Calculated properties

An O vacancy (VO) in ZnGaInO4 (space group P2/m) (an ordered alloy) was studied in PBE0, where its (2+/0) charge transition level above the VBM equals 2.91 eV.